DFT results

compound & case & functional & result \\
\hline
the reactant complex of the gas-phase protolysis In(CH3)3 + (CH3)2NNH2 → In(CH3N(CH3)NH)(CH3)2 + CH4 & singlet & ωB97X-D3(BJ) & distance between the In and C atoms whose bond is broken in the reaction 2.18 Å; In–C Mayer BO (bond cleaved in the reaction) 1.02; distance between the H and N atoms whose bond is broken in the reaction 1.02 Å; H–N Mayer BO (bond cleaved in the reaction) 0.98; indium–nitrogen distance for the bond that the reaction forms 2.40 Å; Mayer bond order (MBO) of the In–N bond created during the reaction 0.22 \\
the gas-phase ligand exchange InCl3 + Ga(CH3)3 → In(CH3)Cl2 + Ga(CH3)2Cl & - & ωB97X-D3(BJ) & new In–C bond length in the first product 2.11 Å; MBO of the newly formed In–C bond in product 1 1.08; In Hirshfeld charge (first product) 0.64 e; newly formed Ga–Cl bond distance in product 2 2.17 Å; Ga-Cl Mayer BO (bond formed, product 2) 1.04; Hirshfeld atomic charge of Ga in the second reaction product 0.53 e \\